Computed values

We ran optB88-vdW on a 2D form of AgAuCl4 in #15 (2 monolayers) (remark: doubtful) and found that its hole effective mass (harmonic mean over directions) is 1.582 m0.
We ran WC on antifluorite Mg2C and found that its hole effective mass (harmonic mean over directions) is 0.339 m0, its modulus of rigidity (Hill average) is 82.73 GPa, its VRH Young's modulus is 192.2 GPa, its elastic constant C11 is 284.3 GPa, its elastic constant C12 is -0.30 GPa and its elastic constant C44 is 56.62 GPa.
We ran HSE06 on InGaAl8As8Sb2 in Pm and found that its hole effective mass (harmonic mean over directions) is 0.270 m0 and its InAl4As4Sb–GaAl4As4Sb mixing energy (R3m endmembers as reference) is -0.955 meV per atom.
When RbKAuAs in Ama2 is calculated with r²SCAN (remark: doubtful), the hole effective mass (harmonic mean over directions) is 1.810 m0.